Calculated properties

YMoN3 (P2_1/m)
functional: PET-OMat-S (machine-learned potential)
mean atomic volume: 15.6 Å³/atom

germanium(IV) selenide (I-42d), sulfur substituting for selenium, 1 of 32 replaced
functional: DFT-PBEsol
substitution energy E_sub: -0.16 eV

AgFeS2O8 (C2/m)
functional: DFT-r2SCAN
remark: not the ground state; doubtful
theoretical width of the largest electronic gap close to EF: 0.779 eV
theoretical energy separation between the highest filled and lowest empty states: 0.779 eV

RbAg3Se2 (P-3m1), chlorine substituting for selenium, 1 of 12 replaced
functional: r2SCAN+D4
total magnetization of the cell: 1 Bohr magnetons
max. atomic spin moment ms: 0.154 Bohr magnetons

TaMoS2Se2 (Pmc2_1), two-dimensional structure, 2-layer
functional: rVV10
density of states N(E) averaged over approximately EF ± 0.2 eV: 0.561 states/eV per atom

RuIr5 (Cmmm), (100) surface, 5.7 Å film
functional: DFT-HSE06
WF: 5.30 eV

NdAsO4 (I41/a), (001) surface, 5.7 Å film
functional: N12-SX
electron affinity: 2.48 eV

CsSrBi (P4/nmm), (101) facet, 9.6 Å slab
functional: DFT-PBEsol
surface energy per unit area: 0.30 J/m^2